Computed values

Within r2SCAN molecular dynamics, one impact of a neutral 25 eV He atom on pristine W(100) (normal incidence, impact parameters 1.87 and 1.94 Å to two top-layer W atoms, slab at 0 K, depth measured from the topmost host atom, positive inward) (remark: one trajectory, not a mean) is found to have a depth of the projectile (at 11.9 fs) of 0.56 Å, a depth of the projectile (at 13.7 fs) of 0.31 Å, a depth of the projectile (at 18.3 fs) of -0.88 Å, a depth of the projectile (at 20.4 fs) of -1.53 Å, a depth of the projectile (at 22.4 fs) of -2.18 Å and a depth of the projectile (at 26.3 fs) of -3.47 Å.